Simulation summary

Task: estimate the hybrid DFT (HSE06) result for the (001) surface of CaV2O6 (C2/c) (11.1 Å film).
Answer: surface energy σ 0.57 J m-2

Task: estimate the vdW-DF-cx result for Sc3As2S (C2/c, #15).
Answer: N(E) within ~0.4 eV of EF 0.331 states/eV per atom

Q: What does hybrid DFT (HSE06) give for the ZnAs2 (001) surface (P43212, #96) (9.7 Å thick)?
A: The E_vac − E_VBM is 5.09 eV.

Task: estimate the r2SCAN+rVV10 result for a neutral Pd-on-Pt antisite (site 2 of 5) in MnPt14Pd (P4/mmm) (32-atom cell).
Answer: N(E) within ~0.4 eV of EF 1.221 states/eV per atom, spin polarisation near the Fermi level 3.02 %, net magnetic moment of the simulation cell (spin only) 12.57 μ_B and maximum local spin moment 4.164 μ_B

Q: What does WC give for NaCl-type YP?
A: The N(E) within ~0.4 eV of EF is 0.111 states/eV per atom.

Q: What does rVV10 give for a freestanding sheet of Ni3GaTe2 (P63/mmc, #194) (1-layer)?
A: The energy of cleavage is 0.55 J m-2.

Q: What does DFT (r2SCAN) give for the Ba4SnF10 (100) surface (I4/m, #87) (9.6 Å thick)?
A: The E_vac − E_VBM is 4.03 eV.

Task: estimate the DFT (LDA) result for a neutral Si antisite on the Pt site (3-fold site) in Sr2Pt4Si3 (C2, #5) (36-atom supercell, referenced to the pure elements) (remark: doubtful: it includes the strain energy of another functional's geometry).
Answer: E_f 0.97 eV

Q: What does PET-OMat-S (machine-learned potential) give for Cs6GaBAs4 (C2, #5) (remark: doubtful: it relaxed to a cell whose proportions differ from the given one's by over 8%)?
A: The GH is 4.26 GPa, the E_VRH is 11.21 GPa, the Γ-point frequency of the computational cell's topmost phonon branch is 930.0 cm⁻¹, the ΔE_mix vs. C2/c Cs3BAs2 and C2/c Cs3GaAs2 is 8.332 meV per atom, the Poisson's ratio (Voigt–Reuss–Hill average) is 0.317 and the vL (polycrystal) is 2.079 km/s.

Task: estimate the DFT-PBEsol result for a substitutional Te impurity at the Bi site in Lu3BiO3 (C2/m, #12) (site fraction 1/4).
Answer: N(E) within ~0.4 eV of EF 0.159 states/eV per atom

Task: estimate the DFT-PBEsol result for TiCo2P2 (P-3m1, #164).
Answer: lowest ω_opt(Γ) (< 0 if imaginary) 181.1 cm⁻¹

Task: estimate the MACE-MPA-0 (machine-learned potential) result for the neutral O interstitial in Mg5CuZn4 (P4/mmm, #123) (40-atom supercell, referenced to the pure elements).
Answer: E_f -3.54 eV

Task: estimate the r2SCAN+D3(BJ) result for the Ti2Sn (001) surface (Cmcm, #63) (8.9 Å thick).
Answer: surface energy σ 2.03 J m-2

Q: What does DFT (r2SCAN) give for a substitutional Li impurity at the Ga site (3-fold site) in MoGa3 (P42/mnm, #136) (site fraction 1/24)?
A: The calculated occupied-unoccupied gap is 0.000 eV.

Q: What does DFT (r2SCAN) give for the TaRh2Al (110) surface (P4/mmm, #123) (4.1 Å thick)?
A: The surface energy σ is 2.48 J m-2.

Q: What does hybrid DFT (HSE06) give for the ordered Hf1.5Zr0.5Co (110) surface (Pmc21, #26) (7.6 Å thick)?
A: The N(E) within ~0.2 eV of EF is 0.555 states/eV per atom.

Task: estimate the WC result for a substitutional Sr impurity at the Ca site (18-fold site) in CaPt3PdB (P6/mmm, #191) (x_Sr = 25%).
Answer: N(E) within ~0.4 eV of EF 0.476 states/eV per atom

Q: What does hybrid DFT (HSE06) give for the Mg2ZnTe3 (010) surface (Cc, #9) (13.4 Å thick)?
A: The E_vac − E_CBM is 3.20 eV.

Q: What does DFT (r2SCAN) give for the (10-11) surface of Ag3Ga2 (R-3) (12.0 Å film) (remark: doubtful)?
A: The N(E) within ~0.2 eV of EF is 0.285 states/eV per atom.

Task: estimate the HSE06@PBE result for a freestanding sheet of 2H-SnS2 (1-layer).
Answer: E_vac − E_CBM 4.91 eV
Experimentally, SnS2 (P-3m1) has an electron affinity of 4.16 eV (single crystal, 300 K, slight surface contamination, possible band bending, XPS and IPES).

Task: estimate the PET-OMAD-S+D3(BJ) (machine-learned potential) result for a freestanding sheet of BiTeCl (P63mc, #186) (2L).
Answer: energy of cleavage 0.49 J m-2

Q: What does hybrid DFT (HSE06) give for the BaSrCdAs2 (100) surface (Cmc21, #36) (4.5 Å thick)?
A: The E_vac − E_CBM is 1.53 eV.

Task: estimate the r2SCAN+SOC result for AgCuZnGeTe4 (I-4, #82) (remark: doubtful: it includes the strain energy of another functional's geometry).
Answer: E_form -0.20 eV per atom

Task: estimate the optB86b-vdW result for BaCuAlSi2 (I-4m2) (remark: doubtful: it includes the strain energy of another functional's geometry).
Answer: E_form -0.35 eV per atom